Simulation summary

a 5-atom Re cluster on monolayer WS2, lowest form found, unreacted with the surface by r2SCAN+rVV10 (remark: this method missed its lab check; rests on an intact structure that is metastable against reacting with the surface) → dissociation energy into adsorbed 3-atom and 2-atom clusters 5.34 eV